HSE06 predicts that a Be dopant on a Ce site in ceria (CeO2) [Fm-3m] has a nearest-neighbour Be–O distance, charge state +4 of 1.56 Å, a Be dopant offset from the lattice site at q = +4 of 1.07 Å, a nearest-neighbour Be–O distance, charge state +3 of 1.60 Å, a Be dopant offset from the lattice site at q = +3 of 1.03 Å, a nearest-neighbour Be–O distance, charge state +2 of 1.63 Å and a Be dopant offset from the lattice site at q = +2 of 0.97 Å.